{"formula": "RhAl (CsCl prototype), Σ3 (112)[1-10] symmetric tilt grain boundary, Zn on Rh site", "case": "substituting on the most open Rh site, one solute atom per 0.87 nm²", "xc": "r²SCAN", "remark": "not checked against measurements", "energy of the segregated solute minus that of the solute on a substitutional site in bulk RhAl [eV]": -0.41}